trigonal MgBeO$_2$ [P3m1, trigonal]; LDA (remark: doubtful); hole effective mass m$_h$* harmonically averaged over directions 1.317 m0
tetragonal Zr$_2$Nb$_3$C$_2$N$_3$ [I4mm, tetragonal]; r2SCAN; V/N 11.7 Å³ per atom